indium tungsten oxide (InWO2) [C2/m, no. 12] | r2SCAN+U | Bader volume averaged over In sites 22.3 Å3 | Bader volume averaged over W sites 13.0 Å3 | Bader volume averaged over O sites 11.9 Å3
Tl4Nb2S11 [P-1] | r2SCAN+rVV10 | Bader volume averaged over Tl sites 29.0 Å3 | Bader volume averaged over Nb sites 11.9 Å3 | Bader volume averaged over S sites 26.5 Å3